Simulation summary

compound	space group	method	remark	volume dependence of the magnetic moment, ∂ln m/∂ln V	incompressibility K [GPa]
Yb4As3	I-43d, #220	r2SCAN+rVV10	-	0.14	62.0
Ce2Ni5B4	C2/m	r2SCAN meta-GGA	-	3.35	143
Nd2Co15Ga2	R-3m, #166	r2SCAN meta-GGA	4f moments left out	0.68	152
CrPd5Te	P4/mmm	r2SCAN meta-GGA	-	0.33	142
Mg2Ni9O13	C2/m, #12	r2SCAN+U	-	0.36	184
Ti12SnBi3	Pmmm, #47	r2SCAN meta-GGA	-	1.57	108
CrPd5Cu4	P4/mmm, #123	r2SCAN meta-GGA	-	0.64	165
Fe2Ni5Al	I4/mmm, #139	r2SCAN meta-GGA	-	0.90	193
Ti13Rh8Al9	R3m, #160	r2SCAN meta-GGA	-	1.33	159
Mn2RuRh	P4/mmm, #123	r2SCAN meta-GGA	-	0.72	195
ordered La3Mg0.5Zn0.5	I4/mmm, #139	r2SCAN meta-GGA	-	1.37	30.5
Y6In2Ga	P-62m, #189	r2SCAN meta-GGA	-	0.03	55.7
TiTaFe2	P4/mmm, #123	r2SCAN meta-GGA	-	4.68	155
Ce2Fe2O3S2	I4/mmm, #139	r2SCAN meta-GGA	-	0.34	86.2
TbMn2Ge2	I4/mmm	r2SCAN meta-GGA	4f moments left out	0.69	85.8
MnAl2	C2/c, #15	r2SCAN meta-GGA	-	1.48	95.2
Mn3SiS2F6	C2, #5	r2SCAN+U	-	0.08	62.8
Sc5TiCu4	P4/mmm, #123	r2SCAN meta-GGA	-	1.55	87.2
BaMnAgP	P4/nmm, #129	r2SCAN meta-GGA	-	0.45	44.9
Ba4ZnAl3	Pmm2, #25	r2SCAN meta-GGA	-	2.75	22.9
Mn2IrSi	I-4m2, #119	r2SCAN meta-GGA	-	0.98	163
Ti2MnGe2	P4/mbm, #127	r2SCAN meta-GGA	-	1.26	122
Ti2Co	Fd-3m	r2SCAN meta-GGA	-	6.58	146
Ti4Ni3Ga	R-3m, #166	r2SCAN meta-GGA	-	1.64	154
Zr5VAu2	P-4m2, #115	r2SCAN meta-GGA	-	1.50	125
Ba2Fe11Ge2O22	P-3m1, #164	r2SCAN+U	-	0.06	139
SrCu3Cr4O12	Im-3	r2SCAN+U	-	0.55	221
Ba3BiTe	P21/m, #11	r2SCAN+rVV10	-	0.11	21.6
Cr2NiPd9	P4/mmm, #123	r2SCAN meta-GGA	-	0.64	173
Cu3GaF8	C2, #5	r2SCAN meta-GGA	-	0.04	56.4
La3Fe2Ge2N3	I4/mmm, #139	r2SCAN meta-GGA	-	1.21	126
Fe2IrGa	P4/mmm	r2SCAN meta-GGA	-	0.39	204